Simulation summary

[DFT-LDA] Se2 Sn1 Te2 Ti1 in P2/m: volume = 25.6 Å³ per atom